Calculated properties

1. BaCdCu4O6 (Pmm2): DFT (r2SCAN) formation energy -1.17 eV per atom
2. PdPt2Al4 (C2/m): SevenNet-0 (machine-learned potential) formation energy -0.82 eV per atom
3. HfTi2Mo2N5 (R3m): DFT (PBEsol) formation energy -1.25 eV per atom
4. Li4RuO4 (I4/m): BEEF-vdW formation energy -1.68 eV per atom
5. Fe5Al (C2/m), in the ferromagnetic phase: hybrid DFT (HSE06) (remark: doubtful: it includes the strain energy of another functional's geometry) formation energy -0.01 eV per atom
6. Zr2NiRu (Pmc21): mBEEF (remark: doubtful: it includes the strain energy of another functional's geometry) formation energy -0.53 eV per atom
7. Ti2Ni (I4/mcm): MS-B86bl formation energy -0.29 eV per atom; vs measured: Ti2Ni (Fd-3m): formation enthalpy = -20 kcal/mol (298 K)
8. LaY3Zn3Ga (R-3m), R-3m ordering, 50% unlike pairs: BEEF-vdW (remark: doubtful: it includes the strain energy of another functional's geometry) formation energy -0.42 eV per atom
9. FeCoGa (P3m1): DFT (LDA) formation energy -0.22 eV per atom
10. Zn4SnGeO8 (C2/m): DFT (r2SCAN) formation energy -1.74 eV per atom
11. In7PAs4Sb2 (R3m): DFT (PBEsol) formation energy -0.14 eV per atom
12. Cs2ZnClI3 (Immm): rSCAN formation energy -1.47 eV per atom
13. HfPtSe4 (C2/m): PET-OMAD-S (machine-learned potential) (remark: doubtful: it includes the strain energy of another functional's geometry) formation energy -0.77 eV per atom
14. GeBiS (C2/m): r2SCAN+rVV10 formation energy -0.18 eV per atom
15. Zr4Cu (C2/m): PET-OMAD-S (machine-learned potential) formation energy -0.06 eV per atom
16. MnCo4Al2In (Pmmm): AM05 (remark: doubtful: it includes the strain energy of another functional's geometry) formation energy -0.22 eV per atom
17. Cu2RhF6 (R-3): r2SCAN+D3(BJ) formation energy -1.55 eV per atom
18. Zr2CoN2 (I4/mmm): RPA@PBEsol (remark: doubtful: it includes the strain energy of another functional's geometry) formation energy -1.41 eV per atom
19. LaFeGa5 (P4/mmm): hybrid DFT (HSE06) (remark: not the ground state; doubtful: it includes the strain energy of another functional's geometry) formation energy -0.17 eV per atom
20. InSnPS6 (R3): DFT (r2SCAN) formation energy -0.30 eV per atom
21. CaGd2Zn6 (P6/mmm): MACE-MPA-0 (machine-learned potential) formation energy -0.35 eV per atom
22. Co5Ni3Fe2 (Amm2): DFT (r2SCAN) (remark: doubtful: it includes the strain energy of another functional's geometry) formation energy 0.01 eV per atom
23. MgHg4Zn3Te8 (P3m1): PET-MAD-S 1.6 (machine-learned potential) formation energy -0.44 eV per atom
24. SrAu4Bi4 (I4/m): DFT (PBEsol) formation energy -0.25 eV per atom